Calculated properties

InMe3 adsorbed on Ge(111), with one Cl on each top Ge atom, 0.80 intact molecules per nm²; r2SCAN+rVV10; net Bader charge of the adsorbate: 0.02 e; ΔE<sub>vac</sub> on adsorption: 0.05 eV
Si<sub>2</sub>H<sub>6</sub> on the unhydroxylated, clean rutile TiO<sub>2</sub>(110) slab, 0.87 intact molecules per nm²; r2SCAN+rVV10 (remark: at best metastable, as a reacted form is lower in r2SCAN+rVV10; some Bader basins are ill defined); net Bader charge of the adsorbate: 0.07 e
CH<sub>2</sub>OH adsorbed on Ru(0001) precovered with 1.3 dmpd per nm², 1.59 nm² cell, dmpd: 2,4-dimethylpentadienyl; rev-vdW-DF2; net Bader charge of the adsorbate: -0.29 e; adsorption-induced work function change: -0.08 eV; highest adsorbate normal-mode frequency (harmonic approximation): 3483 1/cm
SiH<sub>4</sub> adsorbed on a silicon-terminated CoSi<sub>2</sub>(111) slab precovered with 5.4 cobalt atoms per nm², slab area 1.12 × 10⁻¹⁴ cm² per cell; rev-vdW-DF2 (remark: an adsorbed state may be short-lived; it may split as it lands); net Bader charge of the adsorbate: -0.08 e; adsorption-induced work function change: 0.14 eV; highest adsorbate normal-mode frequency (harmonic approximation): 2122 1/cm
CH3O adsorbed on Ir(111) precovered with 1.9 (Cp) per nm², 1.61 nm² cell; rev-vdW-DF2 (remark: the layer has a lower arrangement that the search missed); net Bader charge of the adsorbate: -0.48 e; adsorption-induced work function change: 0.01 eV; highest adsorbate normal-mode frequency (harmonic approximation): 2908 1/cm
WCl<sub>5</sub> adsorbed on amorphous HfO<sub>2</sub> with 6.7 F per nm², 0.84 intact molecules per nm²; r2SCAN+rVV10 (remark: one small patch, and a learned potential made the glass; the surface is metastable, as it has a lower form; a bond of the surface opens); net Bader charge of the adsorbate: -0.33 e; ΔE<sub>vac</sub> on adsorption: 0.97 eV; unsigned net spin moment of the adsorbate by Hirshfeld population analysis: 1.01 Bohr magnetons